Calculated properties

Q: What does r2SCAN+rVV10 give for the reaction La-O + H2O → La-OH + H-O of one molecule with one La-O bond in amorphous La$_2$O$_3$ network (one typical reaction site, bond length 2.34 Å, first shell of the attacked La: 7 O, of the leaving O: 4 La at 96°, 102° and 102° to the bond) (remark: this method missed its lab check on reaction energies; a learned potential made the glass; other bonds change too; the search is unsure in glasses with a metal; the attacked bond doesn't fully break; the search may have missed a lower form)?
A: The reaction free energy ΔG (T = 25 °C, p = 1 bar for each gas) is 0.03 eV, the reaction free energy ΔG (T = 400 °C, p = 1 bar for each gas) is 0.70 eV and the reaction free energy ΔG (T = 900 °C, p = 1 bar for each gas) is 1.54 eV.

Task: estimate the r2SCAN+rVV10 result for the reaction Si-O + NH3 → Si-NH2 + H-O of one molecule with one Si-O bond in borosilicate glass with four B to 15 Si (modelled as Si30B8O72) (at one 1.61 Å bond picked as typical, with the attacked Si bonded to 4 O, and the leaving O to 2 Si at an angle of 144° to the bond) (remark: this method missed its lab check on reaction energies; the glass is a bond-switching model).
Answer: reaction free energy ΔG (T = 25 °C, p = 1 bar for each gas) 1.28 eV, reaction free energy ΔG (T = 400 °C, p = 1 bar for each gas) 1.86 eV and reaction free energy ΔG (T = 900 °C, p = 1 bar for each gas) 2.58 eV

Task: estimate the r2SCAN+rVV10 result for the reaction Si-O + HCl → Si-Cl + H-O of one molecule with one Si-O bond in amorphous MgSiO$_3$ network (single site picked for low TS energy, d(Si–O) = 1.63 Å, attacked Si coordination 4 O, leaving O coordination 1 Si + 2 Mg, angles to the bond at that O = 113°, 127°) (remark: this method missed its lab check on reaction energies; a learned potential made the glass; other bonds change too; the search is unsure in glasses with a metal; the molecule falls apart with no barrier; the attacked bond doesn't fully break).
Answer: reaction free energy ΔG (T = 25 °C, p = 1 bar for each gas) 0.84 eV, reaction free energy ΔG (T = 400 °C, p = 1 bar for each gas) 1.43 eV and reaction free energy ΔG (T = 900 °C, p = 1 bar for each gas) 2.20 eV

Task: estimate the r2SCAN+rVV10 result for the reaction La-O + H2S → La-SH + H-O of one molecule with one La-O bond in amorphous La$_2$Si$_2$O$_7$ network (for one 2.43 Å bond chosen as representative, with 6 O around the La under attack and 1 Si plus 2 La around the leaving O, at 116° and 136° to the bond) (remark: this method missed its lab check on reaction energies; a learned potential made the glass; other bonds change too; the search is unsure in glasses with a metal; the attacked bond doesn't fully break).
Answer: reaction free energy ΔG (T = 25 °C, p = 1 bar for each gas) 1.83 eV, reaction free energy ΔG (T = 400 °C, p = 1 bar for each gas) 2.48 eV and reaction free energy ΔG (T = 900 °C, p = 1 bar for each gas) 3.29 eV

Task: estimate the r2SCAN+rVV10 result for the reaction C-C + HBr → C-Br + H-C of one molecule with one C-C bond in amorphous carbon hydrogenated to 36 at.% H (model composition C$_{96}$H$_{54}$) (at one 1.58 Å bond picked for a low transition state, with the attacked C bonded to 4 C, and the leaving C to 1 H and 2 C at angles of 110° and 125° to the bond) (remark: this method missed its lab check on reaction energies; the glass is a bond-switching model).
Answer: reaction free energy ΔG (T = 25 °C, p = 1 bar for each gas) 0.87 eV, reaction free energy ΔG (T = 400 °C, p = 1 bar for each gas) 1.50 eV and reaction free energy ΔG (T = 900 °C, p = 1 bar for each gas) 2.31 eV

Task: estimate the r2SCAN+rVV10 result for the reaction S-S + H2O → S-OH + H-S of one molecule with one S-S bond in amorphous GeS$_2$ network (one 2.06 Å bond taken as representative, with the attacked S bonded to 1 S and 1 Ge and the leaving S bonded to 1 S and 1 Ge at an angle of 102° to the bond) (remark: this method missed its lab check on reaction energies; a learned potential made the glass).
Answer: reaction free energy ΔG (T = 25 °C, p = 1 bar for each gas) 1.05 eV, reaction free energy ΔG (T = 400 °C, p = 1 bar for each gas) 1.61 eV and reaction free energy ΔG (T = 900 °C, p = 1 bar for each gas) 2.30 eV

Q: What does r2SCAN+rVV10 give for the reaction Si-H + H2S → Si-SH + H2 of one molecule with one Si-H bond in hydrogenated amorphous silicon carbide (SiC:H) with 42% H (modelled as Si40C44H60) (at one 1.49 Å bond picked as typical, with the attacked Si bonded to 2 H and 2 C, and the leaving H to 1 Si) (remark: this method missed its lab check on reaction energies; the glass is a bond-switching model)?
A: The Gibbs energy of reaction Δ$_r$G (25 °C, by-product as a free gas, all partial pressures 1 bar) is 0.30 eV, the Gibbs energy of reaction Δ$_r$G (400 °C, by-product as a free gas, all partial pressures 1 bar) is 0.42 eV and the Gibbs energy of reaction Δ$_r$G (900 °C, by-product as a free gas, all partial pressures 1 bar) is 0.53 eV.

Q: What does r2SCAN+rVV10 give for the reaction Si-N + CH3OH → Si-OCH3 + H-N of one molecule with one Si-N bond in amorphous SiOCN with 11% H (modelled as Si40O40N18C10H14) (at one 1.78 Å bond picked as typical, with the attacked Si bonded to 1 O, 2 N and 1 C, and the leaving N to 3 Si at angles of 109° and 126° to the bond) (remark: this method missed its lab check on reaction energies; the glass is a bond-switching model; the attacked bond doesn't fully break)?
A: The reaction free energy ΔG (T = 25 °C, p = 1 bar for each gas) is 2.20 eV, the reaction free energy ΔG (T = 400 °C, p = 1 bar for each gas) is 2.96 eV and the reaction free energy ΔG (T = 900 °C, p = 1 bar for each gas) is 3.92 eV.